DFT results

According to r2SCAN+rVV10, a Hg dopant on a Cu site (HgCu) in 2H-YCuO2 (1 in every 8 substituted) has a total spin magnetic moment of the cell of 1 Bohr magnetons and a max. atomic spin moment m_s of 0.197 Bohr magnetons.

According to EAM (force field), the (110) surface of tetragonal Ag3Cu2 (space group P4mm) (6.1 Å thick layer) has a surface energy of 1.04 J/m².

According to SOGGA11, a neutral Pt vacancy (VPt) (site 1 of 7) in monoclinic Pt11In5 (space group P2/m) (32-atom supercell, Pt-rich conditions) (remark: doubtful: it includes the strain energy of another functional's geometry) has a defect formation energy of 1.22 eV.

At the SCAN+rVV10 level, trigonal ordered Hf0.5Zr0.5O (space group P321) shows a V/N of 12.4 Å^3/atom.

According to MGGAC, a Ge dopant on an Al site (GeAl) in rhombohedral InAlO3 (space group R3c) (1 in every 8 substituted) has a theoretical largest eigenvalue gap in the neighborhood of the Fermi level of 3.143 eV and a theoretical HOMO-LUMO gap of 0.000 eV.

At the SG4 level, In5GaAl4P6Sb4 (space group Cm) shows a ΔH_f of -0.10 eV/atom.

According to HSE06, orthorhombic K4AgAu3C8 (space group Fmmm) has a V/N of 26.1 Å^3/atom.

According to HSE06, the (100) surface of monoclinic LaYCrN4 (space group P21/m) (10.5 Å thick layer) has a valence band maximum below the vacuum level of 5.79 eV.

At the HISS level, a Ba dopant on a Cs site (BaCs) in hexagonal CsCaAt3 (space group P63/mmc) (1 in every 6 substituted) (remark: doubtful) shows a total spin magnetic moment of the cell of 1 Bohr magnetons.

At the HSE06 level, the (010) surface of monoclinic Pb3SnSSe3 (space group Cm) (4.2 Å thick layer) shows an average distance from each atom to its closest neighbor of 2.737 Å, a film thickness t from the outermost nuclear positions of 2.325 Å and a separation of the closest pair of atoms of 2.664 Å.

According to HSE06, a neutral Te vacancy (VTe) (next to 4 Hg) in rhombohedral ordered Cd0.25Hg0.5Zn0.25Te (space group R3m) (calculated in a cell of 32 atoms) has a theoretical largest eigenvalue gap in the neighborhood of the Fermi level of 1.323 eV and a theoretical HOMO-LUMO gap of 1.323 eV.

At the GGA-PBEsol level, monoclinic Hf3ZnGa3 (space group C2/m) shows a N(E) within ~0.4 eV of E_F of 0.495 states/eV per atom.

At the HSE06 level, the (110) surface of V5CoPt4 (space group P4/mmm) (5.6 Å film) (remark: doubtful: it includes the strain energy of another functional's geometry) shows a surface energy of 2.87 J/m².

According to PET-OMAD-S (machine-learned potential), Hf4AlP (space group P4/mcc) has a bulk modulus B of 117 GPa.

At the LDA level, rhombohedral Zr3C2 (space group R-3m) shows a N(E) within ~0.2 eV of E_F of 0.432 states/eV per atom.

According to HSE06, the (100) surface of monoclinic ordered AlP0.6As0.4 (space group C2) (4.4 Å thick layer) (remark: doubtful: it includes the strain energy of another functional's geometry) has a surface energy of 1.35 J/m².